We ran GGA-PBEsol on the (001) surface plane of CaLa2Zn in Immm (18.4 Å film) and found that its work function Φ is 2.62 eV.